Calculated properties

RhCo in I41/amd, (100) slab, t_film = 7.2 Å by DFT (r2SCAN) (remark: doubtful) -> surface energy per unit area 2.31 J/m^2